Simulation summary

formula; space group; system; theory; remark; result
BaZnMnSe3; Cmcm; -; r²SCAN+rVV10; -; volume per atom 24.6 Å^3/atom
monoclinic Ca2Al2SiO7; No. 4; -; r2SCAN; -; elastic modulus c46 -3.2 GPa
orthorhombic Y3S4; No. 65; -; r2SCAN; -; "L* 38; color coordinate a* 0.00; CIELAB b* -12; chroma in the CIE L*a*b* colour space 12"
orthorhombic LaAuCd2; No. 63; -; r2SCAN; -; "real part of the dielectric function at 633 nm -4.0; Im(ε) at 633 nm 25"
orthorhombic Ni5Ga3Ge2; No. 63; -; r2SCAN; metallic, and in good metals electrons carry most of the heat; "ratio of bulk modulus to shear modulus 2.05; longitudinal speed of sound 5.64 km s⁻¹; shear wave velocity 3.07 km s⁻¹; average sound speed v_avg 3.42 km s⁻¹; characteristic Debye temperature Θ 436 K; κ_L,min 1.2 W m⁻¹ K⁻¹"
hexagonal Hf3Al; No. 194; -; r2SCAN; -; heat of formation -0.24 eV atom⁻¹
triclinic Ni3OF5; No. 1; -; r²SCAN+U; -; "Ni 3d orbital occupancy per atom 8.1; centroid of the occupied Ni 3d PDOS (E_VBM = 0) -2.47 eV; O 2p orbital occupancy per atom 4.8; centroid of the occupied O 2p PDOS (E_VBM = 0) -3.08 eV; F 2p orbital occupancy per atom 5.7; centroid of the occupied F 2p PDOS (E_VBM = 0) -3.85 eV"
Ag2TeS; P21; -; r²SCAN shifted to the HSE06 gap; -; "refractive index at 589 nm at 19° to the c axis 3.60; n(589 nm) at 26° from the a axis 3.76; refractive index at 589 nm for light polarized along b 4.42"
tetragonal Sr2Ni3AuSb4; No. 115; -; r2SCAN; -; "ħω_p 3.90 eV; root-mean-square Fermi velocity 5.49 ×10⁵ m/s; product of resistivity and mean free path 18.8 ×10⁻¹⁶ Ω m²; plasma frequency along the direction where it is lowest 3.32 eV; plasma frequency along the direction where it is highest 4.15 eV; best-axis ρλ 16.5 ×10⁻¹⁶ Ω m²"
La3Co4; Immm; -; r2SCAN; -; N(E_F) 0.31 per eV per atom
monoclinic La4IrSn2; No. 12; 193Ir nuclear gamma resonance (NGR) spectrum; r2SCAN; -; isomer shift at Ir nuclei with respect to a metallic Ir absorber 3.16 mm/s
tetragonal BaMg2NiGa; No. 123; -; r2SCAN; -; "imaginary part of the interband dielectric function at 0.5 eV 17; imaginary part of the interband dielectric function at 0.75 eV 15; imaginary part of the interband dielectric function at 1 eV 18; imaginary part of the interband dielectric function at 1.25 eV 16; imaginary part of the interband dielectric function at 1.5 eV 15; imaginary part of the interband dielectric function at 2 eV 19"
hexagonal GdBr2F; No. 194; -; r²SCAN+rVV10; -; "spin splitting between the valence band edges 0.03 eV; fully spin-polarised energy range at the bottom of the conduction band 0.68 eV"
YMg5Pt; Cmcm; -; r2SCAN; -; "shortest Mg–Pt distance 2.69 Å; shortest Y–Pt distance 2.92 Å; closest Mg–Mg contact distance 3.00 Å"
orthorhombic Ba6Ga5; No. 71; -; r2SCAN; -; volume per atom 37.2 Å^3/atom
monoclinic K3La2CeSe6; No. 12; -; HSE06; -; computed minimum direct energy gap 3.18 eV
AgZnF3; Cmcm; -; r2SCAN; -; "average QTAIM atomic volume of Ag 19.6 Å³; average QTAIM atomic volume of Zn 8.2 Å³; average QTAIM atomic volume of F 12.8 Å³"
orthorhombic Sr2GaZrS5; No. 36; -; r2SCAN; -; "magnitude of e²qQ/h at the Zr site 16.7 MHz; highest-frequency Zr NQR line 4.64 MHz"
cubic Cs2LiScAt6; No. 225; -; r²SCAN+rVV10; -; heat of formation -1.34 eV atom⁻¹
tetragonal VNi14Ge; No. 123; -; r2SCAN; -; "Ge 4p orbital occupancy per atom 3.2; germanium 4p band centre (filled states only, Fermi level at zero) -5.17 eV"
hexagonal Sr2Ga3Si; No. 187; -; r2SCAN; -; "zz component of the Sr electric-field-gradient tensor in its principal axis system 0.49 ×10²¹ V/m²; Sr-site field-gradient asymmetry parameter 0.00; magnitude of e²qQ/h at the Sr site 3.64 MHz; highest-frequency Sr NQR line 0.606 MHz; zz component of the Si electric-field-gradient tensor in its principal axis system -2.01 ×10²¹ V/m²; Si-site field-gradient asymmetry parameter 0.00"
cubic ordered V2W0.5Mo0.5; No. 216; -; r2SCAN; -; "dip position in the reflection spectrum 700 nm; dip reflectance 57 %"
hexagonal LaY2Ag6; No. 191; -; r2SCAN; -; "absorption cross section per particle volume (C_abs/V) for a small sphere immersed in water, 400 to 700 nm 34 μm²/μm³; absorption cross section per particle volume (C_abs/V) for a small sphere immersed in water, 700 to 1350 nm 3.8 μm²/μm³"
rhombohedral Na2GaPuBr6; No. 146; -; r²SCAN+U; -; "average QTAIM atomic volume of Na 9.9 Å³; average QTAIM atomic volume of Ga 25.1 Å³; average QTAIM atomic volume of Pu 21.8 Å³; average QTAIM atomic volume of Br 42.7 Å³"